Computed values

- VNi5 [P-1]: MS2 density of states within about 0.4 eV of the Fermi level 1.086 states/eV per atom
- NbVW [P-3m1]: PBEsol density of states within about 0.4 eV of the Fermi level 1.078 states/eV per atom, shear modulus (Hill average) 50.35 GPa, Young's modulus (Hill average) 140.8 GPa, elastic constant C11 294.2 GPa, elastic constant C12 189.1 GPa, elastic constant C13 203.1 GPa
- Sr2MgCd3In2Sn2 [C2]: r2SCAN density of states within about 0.4 eV of the Fermi level 0.237 states/eV per atom, shear modulus (Hill average) 26.45 GPa, Young's modulus (Hill average) 66.26 GPa, highest zone-centre vibration of the computed cell 221.8 cm⁻¹, energy of mixing from SrMg2InSn and SrCd2InSn in the I4mm structure -5.638 meV/atom, Poisson's ratio (Hill average) 0.252
- CuV2O4 [Fd-3m]: LDA (remark: not the ground state) density of states within about 0.4 eV of the Fermi level 0.804 states/eV per atom, spin polarisation near the Fermi level 69.82 %, largest spin moment on one atom 1.478 μB
- Ti2TaAl9 [Fmmm]: LDA density of states within about 0.4 eV of the Fermi level 0.356 states/eV per atom
- Pb2NiN2 [Fmmm]: r2SCAN+rVV10 density of states within about 0.4 eV of the Fermi level 0.334 states/eV per atom, largest spin moment on one atom 1.072 μB
- La3Y3InGa2Ge3 [C2]: SCAN+rVV10 density of states within about 0.4 eV of the Fermi level 0.679 states/eV per atom
- Sr2CaIn3Bi6 [C2/m], +4.5% shear strain between [001] and [010]: r2SCAN density of states within about 0.4 eV of the Fermi level 0.430 states/eV per atom, energy relative to the unstrained cell 2.261 meV/atom, shear stress 0.524 GPa
- TiTa2W3N6 [P3m1]: r2SCAN density of states within about 0.4 eV of the Fermi level 0.355 states/eV per atom
- CaMgScWO6 [Cm]: BEEF-vdW density of states within about 0.4 eV of the Fermi level 0.478 states/eV per atom, energy of mixing from Ca2ScWO6 and Mg2ScWO6 in the C2/m structure 16.53 meV/atom
- Ti2FeCoAl8 [I4/mmm]: AM05 density of states within about 0.4 eV of the Fermi level 0.486 states/eV per atom, spin polarisation near the Fermi level 7.19 %, largest spin moment on one atom 0.699 μB
- TiTe2S [P21/m]: LDA density of states within about 0.4 eV of the Fermi level 0.299 states/eV per atom
- V3Re [Cmmm]: HSE06 density of states within about 0.4 eV of the Fermi level 0.710 states/eV per atom
- GaB2 [P6/mmm]: PBEsol density of states within about 0.4 eV of the Fermi level 0.163 states/eV per atom, highest zone-centre vibration of the computed cell 891.3 cm⁻¹
- Nb10SnPb [C2/m], uniaxially strained by -0.75% along [100]: BEEF-vdW density of states within about 0.4 eV of the Fermi level 0.870 states/eV per atom, energy relative to the unstrained cell 0.494 meV/atom, uniaxial stress, positive in tension -1.043 GPa
- Pt3SiGe [Cmcm]: HSE06 density of states within about 0.4 eV of the Fermi level 0.294 states/eV per atom, highest zone-centre vibration of the computed cell 363.6 cm⁻¹